DFT results

We ran r2SCAN+U on NiSnF4 (P-1) and found that its average phonon frequency of the Ni atoms is 230 cm^-1, its average phonon frequency of the Sn atoms is 110 cm^-1 and its average phonon frequency of the F atoms is 273 cm^-1.
We ran DFT (r2SCAN) on rhombohedral Lu2(SO4)3 (R-3c, rhombohedral) and found that its average phonon frequency of the Lu atoms is 134 cm^-1, its average phonon frequency of the S atoms is 709 cm^-1 and its average phonon frequency of the O atoms is 502 cm^-1.
We ran r2SCAN+rVV10 on monoclinic bismuth diselenide (BiSe2) (C2/m, monoclinic) and found that its average phonon frequency of the Bi atoms is 72 cm^-1 and its average phonon frequency of the Se atoms is 132 cm^-1.
When HfGe (Fm-3m) is calculated with DFT (r2SCAN), the average phonon frequency of the Hf atoms is 116 cm^-1 and the average phonon frequency of the Ge atoms is 200 cm^-1.
We ran r2SCAN+rVV10 on Sc3SbTe2 (Immm) and found that its average phonon frequency of the Sc atoms is 162 cm^-1, its average phonon frequency of the Sb atoms is 126 cm^-1 and its average phonon frequency of the Te atoms is 110 cm^-1.
When orthorhombic RuO2F (Pnna, orthorhombic) is calculated with DFT (r2SCAN), the average phonon frequency of the Ru atoms is 250 cm^-1, the average phonon frequency of the O atoms is 456 cm^-1 and the average phonon frequency of the F atoms is 303 cm^-1.
We ran r2SCAN+rVV10 on rhombohedral CdZnTeSe (R3m, rhombohedral) and found that its average phonon frequency of the Cd atoms is 99 cm^-1, its average phonon frequency of the Zn atoms is 141 cm^-1, its average phonon frequency of the Te atoms is 115 cm^-1 and its average phonon frequency of the Se atoms is 152 cm^-1.
We ran DFT (r2SCAN) on monoclinic CuRuTeO6 (C2/c, monoclinic) and found that its average phonon frequency of the Cu atoms is 139 cm^-1, its average phonon frequency of the Ru atoms is 243 cm^-1, its average phonon frequency of the Te atoms is 219 cm^-1 and its average phonon frequency of the O atoms is 441 cm^-1.
When hexagonal KPuO2(CO3) (P6_3/mmc, hexagonal) is calculated with DFT (r2SCAN), the average phonon frequency of the K atoms is 110 cm^-1, the average phonon frequency of the Pu atoms is 136 cm^-1, the average phonon frequency of the C atoms is 1017 cm^-1 and the average phonon frequency of the O atoms is 468 cm^-1.
When Mn3PSe8 (R-3m) is calculated with r2SCAN+rVV10, the centroid of the phonon DOS is 177 cm^-1, the θ_D (from mean phonon frequency) is 340 K, the largest phonon band gap is 15 cm^-1, the zero-point energy is 32.9 meV atom⁻¹ and the specific isochoric heat capacity c_v at T = 298 K is 0.337 J/g·K.
When monoclinic barium platinum arsenide (BaPt4As6) (C2/c, monoclinic) is calculated with DFT (r2SCAN), the average phonon frequency of the Ba atoms is 93 cm^-1, the average phonon frequency of the Pt atoms is 125 cm^-1 and the average phonon frequency of the As atoms is 208 cm^-1.
When orthorhombic BaAu2GeS4 (C222_1, orthorhombic) is calculated with DFT (r2SCAN), the average phonon frequency of the Ba atoms is 67 cm^-1, the average phonon frequency of the Au atoms is 78 cm^-1, the average phonon frequency of the Ge atoms is 204 cm^-1 and the average phonon frequency of the S atoms is 252 cm^-1.
When trigonal Mn2PS6 (P-31m, trigonal) is calculated with r2SCAN+rVV10, the centroid of the phonon DOS is 269 cm^-1, the θ_D (from mean phonon frequency) is 516 K, the largest phonon band gap is 0 cm^-1, the zero-point energy is 50.0 meV atom⁻¹ and the specific isochoric heat capacity c_v at T = 298 K is 0.581 J/g·K.
We ran DFT (r2SCAN) on Ni3C (R-3c) and found that its average phonon frequency of the Ni atoms is 200 cm^-1 and its average phonon frequency of the C atoms is 605 cm^-1.
When tetragonal magnesium vanadium fluoride (Mg2VF6) (P4_2/mnm, tetragonal) is calculated with r2SCAN+U, the average phonon frequency of the Mg atoms is 345 cm^-1, the average phonon frequency of the V atoms is 269 cm^-1 and the average phonon frequency of the F atoms is 310 cm^-1.
When tetragonal Mn11Pd21 intermetallic (P4/mmm, tetragonal) is calculated with DFT (r2SCAN), the average phonon frequency of the Mn atoms is 171 cm^-1 and the average phonon frequency of the Pd atoms is 138 cm^-1.
We ran r2SCAN+rVV10 on monoclinic osmium trioxide difluoride (OsO3F2) (P2_1/c, monoclinic) and found that its average phonon frequency of the Os atoms is 206 cm^-1, its average phonon frequency of the O atoms is 506 cm^-1 and its average phonon frequency of the F atoms is 330 cm^-1.
When Cu2RhF6 (Pnnm) is calculated with DFT (r2SCAN), the centroid of the phonon DOS is 257 cm^-1, the θ_D (from mean phonon frequency) is 494 K, the largest phonon band gap is 55 cm^-1, the zero-point energy is 47.9 meV atom⁻¹ and the specific isochoric heat capacity c_v at T = 298 K is 0.561 J/g·K.
We ran DFT (r2SCAN) on rhombohedral YbCuAl2 intermetallic (R-3m, rhombohedral) and found that its average phonon frequency of the Yb atoms is 88 cm^-1, its average phonon frequency of the Cu atoms is 129 cm^-1 and its average phonon frequency of the Al atoms is 255 cm^-1.
We ran DFT (r2SCAN) on Mg2RhIrO6 (R3) and found that its centroid of the phonon DOS is 383 cm^-1, its θ_D (from mean phonon frequency) is 735 K, its largest phonon band gap is 94 cm^-1, its zero-point energy is 71.3 meV atom⁻¹ and its specific isochoric heat capacity c_v at T = 298 K is 0.421 J/g·K.
We ran r2SCAN+U on orthorhombic magnesium nickel cobalt oxide (Mg14NiCoO16) (Pmmm, orthorhombic) and found that its average phonon frequency of the Mg atoms is 349 cm^-1, its average phonon frequency of the Ni atoms is 233 cm^-1, its average phonon frequency of the Co atoms is 227 cm^-1 and its average phonon frequency of the O atoms is 446 cm^-1.
When monoclinic indium gallium chromium fluoride (InGaCrF6) (C2, monoclinic) is calculated with r2SCAN+U, the average phonon frequency of the In atoms is 56 cm^-1, the average phonon frequency of the Ga atoms is 247 cm^-1, the average phonon frequency of the Cr atoms is 226 cm^-1 and the average phonon frequency of the F atoms is 282 cm^-1.
We ran DFT (r2SCAN) on orthorhombic magnesium selenate (MgSeO4) (Cmce, orthorhombic) and found that its average phonon frequency of the Mg atoms is 255 cm^-1, its average phonon frequency of the Se atoms is 348 cm^-1 and its average phonon frequency of the O atoms is 461 cm^-1.
We ran DFT (r2SCAN) on rhombohedral YAsO3 (R3m, rhombohedral) and found that its average phonon frequency of the Y atoms is 190 cm^-1, its average phonon frequency of the As atoms is 229 cm^-1 and its average phonon frequency of the O atoms is 415 cm^-1.